Computed values

Task: estimate the DFT (PBE) result for ScTiO3 (R-3c) (on the lattice of ScLuO3).
Answer: density of states within about 0.2 eV of the Fermi energy 0.663 states/eV per atom, spin polarization near EF 99.90 % and maximum spin magnetic moment on a single atom 0.850 μ_B

Task: estimate the DFT (r2SCAN) result for V3B4 (Immm, No. 71) ((010) biaxial strain, ε = +1%).
Answer: density of states within about 0.2 eV of the Fermi energy 0.387 states/eV per atom, E_strained − E_unstrained 3.534 meV per atom and average in-plane normal stress (+ tensile, − compressive) 6.675 GPa